Crystal; Symmetry; Case; Theory; Result
Al8ScTh3; No. 191; -; r2SCAN; magnetization M 0.00 μB/atom
Be2H6Ru; No. 12; neutral vacant Ru site; r2SCAN; change in net magnetic moment per vacancy 0.00 μB